Calculated properties

Ca3MgGe8O20 (Pm, #6) by DFT-r2SCAN → density 5.063 g/cm³, mean distance to the nearest neighbour 1.900 Å, lattice constant a 7.315 Å, lattice constant b 5.710 Å, lattice constant c 8.210 Å, β of the conventional cell 90.03 °
Hf2Ni4ZnGa (P-3m1, #164) by vdW-DF3-opt2 → density of states within about 0.2 eV of the Fermi level 0.638 states/eV per atom
scheelite-type ScVO4, niobium incorporated on the scandium sublattice (Nb_{Sc}), 1 in 8 by DFT (LDA) → net spin moment of the cell 1.999 μB, largest spin moment on one atom 0.746 μB
In2GaAl2As5(100) surface (C2, #5), 9.2 Å film by DFT-HSE06 → calculated smallest direct gap 1.503 eV
Au2BrI (P42cm) by DFT-r2SCAN (remark: doubtful: it includes the strain energy of another functional's geometry) → energy of formation -0.23 eV/atom
WGe2 (I4/mmm), (101) surface, 6.1 Å film by DFT-r2SCAN → work function 4.91 eV
MgO (P6_3mc, #186) by BEEF-vdW → calculated band gap 3.62 eV; vs expt.: MgO (Fm-3m): band gap 7.8 eV (direct)
Sb3Te2 (R-3m), (10-11) surface, 10.9 Å film by SCAN+rVV10 (remark: doubtful: it includes the strain energy of another functional's geometry) → surface energy 0.44 J/m2